Crystal  Space group  System  Theory  Ionization potential [eV]
BeGa2O4  Pnma  (100) surface  r²SCAN  7.35
Ba4Bi2S  Pbam, no. 55  (100) slab  r2SCAN+rVV10  2.30
Cs2NaCoPd3Te6  R-3m  (0001) surface, no spin  r²SCAN  2.75
BaZn2As2  Pnma, no. 62  (010) slab  r2SCAN+rVV10  3.76
CrTiNbO6  P-421m, no. 113  (110) slab  r2SCAN+U  6.84
BaHfF6  R-3, no. 148  (11-20) slab  r²SCAN  9.59
Rb3AsTe3  C2/c, no. 15  (110) slab  r2SCAN+rVV10  4.25
spinel Zr3N4  -  (100) slab  r²SCAN  4.67
CuVF6  P-1, no. 2  (010) slab  r²SCAN  7.43
MnSe  P63/mmc, no. 194  (10-10) slab  r²SCAN  5.37
In3SeS3  I-43m, no. 217  (100) slab  r²SCAN  5.62
ZnBe2Se2S  Imm2, no. 44  (100) slab  r²SCAN  6.32